- AcMg [Pm-3m, cubic]: PBEsol with the coupling to phonons, with spin-orbit coupling Sommerfeld coefficient γ, with spin-orbit coupling 8.44 mJ/(mol K²)
- AuPb₃ [I-42m, tetragonal]: PBEsol with the coupling to phonons, with spin-orbit coupling Sommerfeld coefficient γ, with spin-orbit coupling 8.71 mJ/(mol K²)
- Ir₃Cu [Pm-3m, cubic]: PBEsol with the coupling to phonons, with spin-orbit coupling Sommerfeld coefficient γ, with spin-orbit coupling 35.89 mJ/(mol K²)
- Hf₃Te₂ [I4/mmm, tetragonal]: PBEsol with the coupling to phonons, with spin-orbit coupling Sommerfeld coefficient γ, with spin-orbit coupling 6.80 mJ/(mol K²)